DFT results

The recoil ejection of F from the surface of F/Mo(100) at a coverage of 7.6 atoms/nm² (F sitting 0.01 Å below the top atom, 2-fold coordinated to substrate Mo, kicked straight out along the normal, lateral cell area 0.79 nm², 0 K) was studied in RPBE on r2SCAN geometries (remark: the same calculation in r2SCAN missed its lab check on differences between elements' cohesive energies), where its E_removal (neutral F to infinite separation, unrelaxed) equals 5.17 eV.